With DFT (r2SCAN), we obtain for the (100) face of Be₈BCl₃F₁₆ (P2, #3) a surface energy of 0.01 J/m2.
Calculations on AlIn₂As₃ (Cc, #9) with r²SCAN+rVV10 yield a shear modulus of 33 GPa and a Young's modulus of 85 GPa.
Calculations on Mg3WN4 (Pm) with r²SCAN+rVV10 yield a formation energy of -1.08 eV/atom.
With DFT (r2SCAN), we obtain for Zr₁₆AsO₃₁ (P1, #1) a volume of 12.2 Å³/atom.
With DFT (r2SCAN), we obtain for the (112̄) face of Hf₇PdO₁₆ (C2/c, #15) a surface energy of 1.48 J/m2.
Calculations on a neutral vacancy on the Cd sublattice in Zn₂Cd₂PSeSBr (P222₁, #17) with DFT (r2SCAN) yield a change of the net moment by a vacancy of 0.00 μB.
Calculations on Sr2P2S6 (P21/c) with r²SCAN+rVV10 yield a volume of 23.6 Å³/atom.
With DFT (r2SCAN), we obtain for AlFe₂B₂ (Pbam, #55) a density of 5.98 g/cm³, an energy above competing phases of -58 meV/atom, a cohesive energy of 5.38 eV/atom and a states at Fermi level of 0.11 per eV per atom.
Calculations on CrMn₁₁Se₁₂ (C2/m, #12) with hybrid DFT (HSE06) yield a magnetic moment of 0.04 μB/atom.
Calculations on Ga₂Zr (Imma, #74) with DFT (r2SCAN) yield a formation energy of -0.64 eV/atom.
With DFT (r2SCAN), we obtain for TiMn₂Ca₂Sr₄Ge₃O₁₈ (P3̄, #147) a magnetic moment of 0.00 μB/atom.
With DFT (r2SCAN), we obtain for Ga₃Co₅ (Cmmm, #65) a bulk modulus of 191 GPa.